IrPt3Rh4 (space group R-3m) (at 3 GPa) was studied in HSE, where its density of electronic states g(E) within roughly 0.2 eV on either side of the Fermi level equals 1.127 states/eV per atom. Y2AgGa (space group P4/mmm) was studied in v2-sregTM, where its density of electronic states g(E) within roughly 0.2 eV on either side of the Fermi level equals 0.667 states/eV per atom and its average electron speed at the Fermi level equals 3.644 10⁵ m/s. Within DFT-LDA, hexagonal C40 TiSi2 is found to have a density of electronic states g(E) within roughly 0.2 eV on either side of the Fermi level of 0.415 states/eV per atom. Nb2AuC (space group R-3m) was studied in r2SCAN+SOC, where its density of electronic states g(E) within roughly 0.2 eV on either side of the Fermi level equals 0.510 states/eV per atom and its average electron speed at the Fermi level equals 4.827 10⁵ m/s. Sc3ZnO (space group Pm-3m) was studied in HSE, where its density of electronic states g(E) within roughly 0.2 eV on either side of the Fermi level equals 0.353 states/eV per atom, its VRH shear modulus G equals 84.84 GPa, its E_VRH equals 201.3 GPa, its stiffness matrix element C11 equals 217.4 GPa, its stiffness matrix element C12 equals 51.90 GPa and its stiffness matrix element C44 equals 86.28 GPa. Within optB88-vdW, Sr3Ga4 (space group Immm) is found to have a density of electronic states g(E) within roughly 0.2 eV on either side of the Fermi level of 0.679 states/eV per atom. IrCuSn4 (space group P4/mmm) was studied in DFT-LDA, where its density of electronic states g(E) within roughly 0.2 eV on either side of the Fermi level equals 0.374 states/eV per atom. Sc2CrN3 (space group I4/mmm) (on the lattice of Sc2TiN3) was studied in vdW-DF-C09, where its density of electronic states g(E) within roughly 0.2 eV on either side of the Fermi level equals 0.284 states/eV per atom, its electron spin polarization in an energy window around EF equals 67.67 % and its largest local magnetic moment (spin contribution) equals 2.604 μ_B. Ta2Ru2PtCo3 (space group C2/m) was studied in HISS+SOC, where its density of electronic states g(E) within roughly 0.2 eV on either side of the Fermi level equals 0.224 states/eV per atom. Within r²SCAN, Ta4ON (space group I-4m2) is found to have a density of electronic states g(E) within roughly 0.2 eV on either side of the Fermi level of 0.395 states/eV per atom, a direction-averaged ωp of 4.839 eV, an ωp (basal plane) of 5.045 eV, a c-axis Drude plasma frequency of 4.399 eV, a direction-averaged ρλ of 12.36 10⁻¹⁶ Ω m² and an in-plane ρ0 × λ (⊥ c) of 12.02 10⁻¹⁶ Ω m². Within LDA+SOC, CrNiP (space group P-62m) is found to have a density of electronic states g(E) within roughly 0.2 eV on either side of the Fermi level of 1.041 states/eV per atom, a largest local magnetic moment (spin contribution) of 1.256 μ_B and a largest single-atom μ_orb (magnitude) of 0.005 μ_B. Sc2Ru3Ni (space group R-3m) was studied in GGA-PBEsol, where its density of electronic states g(E) within roughly 0.2 eV on either side of the Fermi level equals 0.689 states/eV per atom, its VRH shear modulus G equals 70.04 GPa, its E_VRH equals 187.8 GPa, its stiffness matrix element C11 equals 313.2 GPa, its stiffness matrix element C12 equals 194.2 GPa and its stiffness matrix element C13 equals 113.2 GPa. Within optB88-vdW, Si4GeC3 (space group P-43m) (-1.6% biaxial strain in the (001) plane) is found to have a density of electronic states g(E) within roughly 0.2 eV on either side of the Fermi level of 0.119 states/eV per atom, a strain energy Es of 6.569 meV per atom and a direction-averaged in-plane stress σip (positive for tension) of -5.135 GPa. Within GGA-PBEsol, CaScTeSe (space group R3m) (on the lattice of CaYTeSe) is found to have a density of electronic states g(E) within roughly 0.2 eV on either side of the Fermi level of 0.571 states/eV per atom, an average electron speed at the Fermi level of 3.879 10⁵ m/s, a direction-averaged ωp of 3.305 eV, an ωp (basal plane) of 3.619 eV, a c-axis Drude plasma frequency of 2.567 eV and a direction-averaged ρλ of 20.19 10⁻¹⁶ Ω m². Within MS-PBEl, Zr2PdAu (space group P4/mmm) is found to have a density of electronic states g(E) within roughly 0.2 eV on either side of the Fermi level of 0.985 states/eV per atom and an average electron speed at the Fermi level of 5.177 10⁵ m/s. Within r²SCAN, Ir7Sn (space group Fm-3m) is found to have a density of electronic states g(E) within roughly 0.2 eV on either side of the Fermi level of 0.729 states/eV per atom. Cu3Al5 (space group P-6m2) (on the lattice of Ag3Al5) was studied in GGA-PBEsol, where its density of electronic states g(E) within roughly 0.2 eV on either side of the Fermi level equals 0.344 states/eV per atom. Within MS-B86bl, IrAgCu6 (space group P4/mmm) is found to have a density of electronic states g(E) within roughly 0.2 eV on either side of the Fermi level of 0.529 states/eV per atom. La2CdSi (space group Fm-3m) was studied in GGA-PBEsol, where its density of electronic states g(E) within roughly 0.2 eV on either side of the Fermi level equals 0.711 states/eV per atom, its average electron speed at the Fermi level equals 3.456 10⁵ m/s, its VRH shear modulus G equals 23.00 GPa, its E_VRH equals 61.32 GPa, its stiffness matrix element C11 equals 77.71 GPa and its stiffness matrix element C12 equals 52.94 GPa. Cu3S (space group Cmcm) was studied in r²SCAN (remark: doubtful: it relaxed to a cell whose proportions differ from the given one's by over 8%), where its density of electronic states g(E) within roughly 0.2 eV on either side of the Fermi level equals 0.388 states/eV per atom. Within DFT-LDA, Y6AlSn (space group P4/mmm) is found to have a density of electronic states g(E) within roughly 0.2 eV on either side of the Fermi level of 1.281 states/eV per atom. Within r²SCAN, Y3LuB4 (space group Cm) (+1.6% biaxial strain in the (001) plane, other dimensions held) is found to have a density of electronic states g(E) within roughly 0.2 eV on either side of the Fermi level of 0.584 states/eV per atom, a strain energy Es of 6.427 meV per atom and a direction-averaged in-plane stress σip (positive for tension) of 3.372 GPa. Within WC, La3GaO (space group Pm-3m) is found to have a density of electronic states g(E) within roughly 0.2 eV on either side of the Fermi level of 0.629 states/eV per atom. B20 PdAl was studied in r²SCAN, where its density of electronic states g(E) within roughly 0.2 eV on either side of the Fermi level equals 0.256 states/eV per atom. NbWSi2C4 (space group P3m1) was studied in r²SCAN, where its density of electronic states g(E) within roughly 0.2 eV on either side of the Fermi level equals 0.326 states/eV per atom. Within HSE, Sr2IrPtN2 (space group Pmmm) is found to have a density of electronic states g(E) within roughly 0.2 eV on either side of the Fermi level of 0.244 states/eV per atom. Within r²SCAN, Ga4GeBi2Se (space group I-42m) is found to have a density of electronic states g(E) within roughly 0.2 eV on either side of the Fermi level of 0.021 states/eV per atom. Within HSE, TiZn2Si (space group P4/mmm) is found to have a density of electronic states g(E) within roughly 0.2 eV on either side of the Fermi level of 0.207 states/eV per atom, an average electron speed at the Fermi level of 8.525 10⁵ m/s, a VRH shear modulus G of 80.74 GPa, an E_VRH of 198.9 GPa, a stiffness matrix element C11 of 236.8 GPa and a stiffness matrix element C12 of 76.76 GPa. Within TPSS, SrAl4 (space group I4/mmm) (remark: doubtful) is found to have a density of electronic states g(E) within roughly 0.2 eV on either side of the Fermi level of 0.236 states/eV per atom. Y3Co2Ga (space group P4/mmm) (on the lattice of Sc3Co2Ga) was studied in HSE, where its density of electronic states g(E) within roughly 0.2 eV on either side of the Fermi level equals 0.367 states/eV per atom. Within HSEsol, B2 MnRh (+2.4% biaxial strain in the (110) plane) is found to have a density of electronic states g(E) within roughly 0.2 eV on either side of the Fermi level of 0.592 states/eV per atom, an electron spin polarization in an energy window around EF of 29.15 %, a largest local magnetic moment (spin contribution) of 4.237 μ_B, a strain energy Es of 9.585 meV per atom and a direction-averaged in-plane stress σip (positive for tension) of 4.896 GPa. Experimentally, unstrained MnRh (tetragonal CuAu (L1_0) type, P4/mmm) has an ordered moment of 2.3 μB (for Mn, 77 K, neutron diffraction). MnIrCoGe (space group F-43m) (at 6 GPa) was studied in SCAN, where its density of electronic states g(E) within roughly 0.2 eV on either side of the Fermi level equals 0.243 states/eV per atom, its average electron speed at the Fermi level equals 6.020 10⁵ m/s, its electron spin polarization in an energy window around EF equals 93.68 % and its largest local magnetic moment (spin contribution) equals 3.445 μ_B.